Within DD-r2SCANH with spin-orbit coupling, Zn$_{2}$InAsTe$_{2}$ [Pmn2$_{1}$, No. 31] is found to have a calculated bandgap energy of 1.44 eV.
Mn$_{3}$Pd$_{6}$Pb [P4/mmm, No. 123] was studied in r²SCAN, where its volume per atom equals 15.6 Å³ per atom.
Within HSE, KNaMgSnSe$_{4}$ [P2/c, No. 13] is found to have a calculated bandgap energy of 1.64 eV.
The $\mathrm{V_{Fe}}^{×}$ defect in MgFe$_{2}$O$_{3}$ [P$\bar{1}$, No. 2] (Fe-rich conditions) was studied in r2SCAN+U, where its formation energy E$_{f}$ equals 0.56 eV.
Within r2SCANh, Cu$_{12}$Hg$_{5}$InSn$_{5}$BSe$_{18}$S$_{6}$ [P1, No. 1] is found to have a calculated bandgap energy of 0.43 eV.
Ga$_{2}$HfO$_{5}$ [Cmcm, No. 63] was studied in r²SCAN (remark: without LO-TO splitting), where its highest optical phonon frequency at Γ equals 809 cm-1.
the Ni$_{2}$Ir$_{3}$Pt$_{3}$(104) surface [P4/mmm, No. 123] (slab: large) was studied in r²SCAN, where its adsorption energy of H$_{2}$O calculated with the r²SCAN functional equals -0.60 eV, its adsorption energy of NH$_{3}$ calculated with the r²SCAN functional equals -1.23 eV and its r2SCAN adsorption energy difference (H$_{2}$O minus NH$_{3}$) equals 0.62 eV.
Within GGA-PBEsol, CeThO4 [R-3m] is found to have a magnetization M of 0.00 μ_B/atom.
Within r²SCAN, the LiMgPO$_{4}$(11$\bar{2}$0) surface [R3, No. 146] is found to have a surface energy γ of 0.93 J/m².
The (11-1) surface of Rb2HgI2Cl2 [P21/m] was studied in r2SCAN+rVV10, where its surface energy γ equals 0.24 J/m².
Within r²SCAN, TiTa2ZnC2 [P63/mmc] is found to have a mass density of 10.65 g/cc, a decomposition energy (negative if stable) of 67 meV atom⁻¹, a cohesive energy (E$_{coh}$) of 6.86 eV atom⁻¹ and a total density of states (TDOS) at E$_{F}$ of 0.39 per eV per atom.
Within GGA-PBEsol, Ti$_{8}$SnO [C222$_{1}$, No. 20] is found to have a volume per atom of 15.7 Å³ per atom.